At the DFT-PBEsol level, Sr2Pd2Ag in C2/c shows a minimum nearest-neighbour distance for Pd of 2.721 Å.